## YCo5 (P6/mmm), +2% uniaxial strain along [11-20], other dimensions held
AM05 results
magnetic moment: 1.15 μB per atom
observed: unstrained YCo5 (P6/mmm): saturation moment per atom 1.32 μB (0 K)

## ferric antimonate (FeSbO₄) (I4₁md, #109), (001) plane strained biaxially by +1.2%
HSE03 results
magnetic moment: 0.00 μB per atom

## Co₅Ru (P6̄2m, #189)
HSE12 results
remark: doubtful: the cell isn't fully relaxed
magnetic moment: 2.14 μB per atom

## Cd₂SnFe₃ (P4/mmm, #123), keeping the Fe₃GaCd₂ lattice
DFT (LDA) results
remark: doubtful: it relaxed to a cell whose proportions differ from the given one's by over 8%
magnetic moment: 0.80 μB per atom

## PtCrF₆ (P1̄, #2), keeping the CuPtF₆ lattice
DFT-HSE06 results
magnetic moment: 0.25 μB per atom

## Fe₅V (Cmmm, #65)
DFT-r2SCAN results
remark: doubtful
magnetic moment: 1.71 μB per atom

## NiNa₂S₂ (Ibam, #72)
DFT-PBEsol results
remark: not the ground state
magnetic moment: 0.25 μB per atom

## NiCo₂Fe₅ (Cmm2, #35), under uniaxial strain of +2% in the [100] direction, other dimensions fixed
DFT-r2SCAN results
magnetic moment: 2.23 μB per atom

## CrNiF₅ (C2/c, #15)
HSEsol results
magnetic moment: 0.71 μB per atom

## Ag₃CoSr₄ (R3̄m, #166)
r2SCAN+rVV10 results
remark: not the ground state
magnetic moment: 0.19 μB per atom

## NiPt₆Co₄Fe (Pmm2, #25)
HSEsol results
magnetic moment: 1.26 μB per atom

## AlNi₂Cr (Pm3̄m, #221)
DFT-PBEsol results
remark: not the ground state
magnetic moment: 0.70 μB per atom